Calculated properties

crystal & case & theory & remark & mean initial-state O 1s binding-energy shift (relative to the same atoms without the defect) [eV] \\
\hline
low-density a-InGaZnO4 model with ρ = 4.75 g·cm⁻³ & 10 O atoms (those within 4 Å of the defect) at an O vacancy (charge 0; the missing O was bonded to 1 In, 2 Ga and 1 Zn; nearest metals Ga at 1.6 Å, In at 2.1 Å, Ga at 2.2 Å, Zn at 2.5 Å and Ga at 2.9 Å) & r²SCAN & not checked against measurements; a learned potential made the glass & -0.09 \\